Compound, Space group, Theory, Result
Ba1 In4 La1 Ni4, P2/m, DFT (PBEsol), bulk modulus 68 GPa
Al1 Ga2 S2 Se2, P6₃/mmc, r²SCAN+rVV10, density 4.17 g/cm³; energy above competing phases 36 meV/atom; cohesive energy 3.91 eV/atom
(100) Al1 Gd1 Ni4 surface, Cmmm, r2SCAN meta-GGA, surface energy 1.96 J/m2
Bi4 Ge5 O18 Os1, P1, r²SCANh, theoretical band gap 2.20 eV
Bi1 Cd1 Cl1 O2, P2₁/m, r²SCAN+D4, magnetic moment 0.00 μB/atom
Pt8Cu3Ag5, R-3m, r²SCAN+rVV10, energy above competing phases 33 meV/atom; cohesive energy 4.91 eV/atom; states at Fermi level 0.56 per eV per atom
(010) Cu4 Li1 O8 surface, C2/m, r2SCAN meta-GGA, work function 6.37 eV
Ba4 Cr1 Ni3 O28 P8, P1, r²SCAN+U, volume 13.6 Å³/atom
Al4 Ba6 Lu2 O15, P2/c, r2SCAN meta-GGA, volume 15.5 Å³/atom
(001) Bi1 Hf1 surface, P4/nmm, optB86b-vdW, work function 4.54 eV
Ge2TeSe3, Cmm2, r²SCAN+rVV10, formation energy -0.17 eV/atom
Hf15 O32 Pb1, P1, r2SCAN meta-GGA, density 10.10 g/cm³; energy above competing phases 9 meV/atom; cohesive energy 7.56 eV/atom
PbO, P213, r2SCAN meta-GGA, shear modulus 18 GPa; Young's modulus 46 GPa
Mg2 N4 Ti5, P3̄m1, r2SCAN meta-GGA, magnetic moment 0.00 μB/atom
Al5 Cu2 Ni2 Pt1, P3m1, r2SCAN meta-GGA, volume 14.1 Å³/atom
In1 Li2 Ni2 O5, C2/m, r2SCAN meta-GGA, volume 9.4 Å³/atom
Co1 Cu4 Ni3 V4, Pm, r2SCAN meta-GGA, density 8.31 g/cm³; energy above competing phases 50 meV/atom; cohesive energy 4.49 eV/atom; states at Fermi level 0.69 per eV per atom
Al1 N6 Ta1 Ti2 Zr2, C2/m, r2SCAN meta-GGA, formation energy -1.62 eV/atom
Hf1 O6 Sn4, P4̄2₁c, r2SCAN meta-GGA, volume 21.8 Å³/atom
AcCuBi2, I4/mmm, r²SCAN+rVV10, volume 28.2 Å³/atom
Mg1 Nb6 O24 Sc5, P1̄, r2SCAN meta-GGA, shear modulus 68 GPa; Young's modulus 180 GPa
Al3 K1 O5, P2₁2₁2₁, HSE06 hybrid DFT, theoretical band gap 5.75 eV
F48 Mg8 Po1 Si7, R3̄, HSE06 hybrid DFT, volume 12.3 Å³/atom
PdHf8Ge4Te8, P3m1, r2SCAN meta-GGA, bulk modulus 49 GPa